{"compound": "AlIn3Sb4 at +1.15% strain", "method": "HSE with spin-orbit coupling, exact exchange interpolated by composition", "height of the lowest X or L conduction-band minimum [eV]": 0.401}
{"compound": "+1.5%-strained GaSb", "method": "HSE with spin-orbit coupling, exact exchange interpolated by composition", "height of the lowest X or L conduction-band minimum [eV]": 0.256}
{"compound": "+2%-strained GaIn3As3P", "method": "HSE with spin-orbit coupling, exact exchange interpolated by composition", "height of the lowest X or L conduction-band minimum [eV]": 0.589}
{"compound": "+1.7%-strained Ga3InAs4", "method": "HSE with spin-orbit coupling, exact exchange interpolated by composition", "height of the lowest X or L conduction-band minimum [eV]": 0.595}